Within HSE06, LaPdHg (P-62m, hexagonal) is found to have a theoretical band gap of 0.00 eV. Within r2SCAN, Hf4AlP (I422) is found to have a lattice constant a of 6.591 Å, a lattice constant c of 5.179 Å, a density of 11.39 g/cm³, a mean distance to the nearest neighbour of 2.736 Å and a shortest distance between two atoms of 2.590 Å. Sn2Ge3STe4 (Cm, monoclinic) was studied in HSE06, where its onset of strong absorption (10 per μm) equals 1.336 eV, its reflectance at 589 nm equals 57.02 %, its refractive index at 589 nm equals 5.107, its extinction coefficient at 589 nm equals 3.200, its refractive index at 193 nm equals 1.214 and its extinction coefficient at 193 nm equals 1.900. Within TASK, the neutral oxygen interstitial (O(i)) in Mg14NbGa (P-6m2, hexagonal) (32-atom cell) is found to have a density of states within about 0.4 eV of the Fermi level of 0.344 states/eV per atom.